- GeSbTe3, S replacing Te (S_Te) (next to 1 Ge and 2 Sb) in a sheet, S doping level: 8.33%: DFT (PBEsol) (remark: doubtful) work function 5.00 eV
- ordered HfS1.5Se0.5, neutral Se vacancy (V_Se) (site 2 of 2) in a sheet, 36 atoms/cell: r2SCAN+rVV10 work function 4.83 eV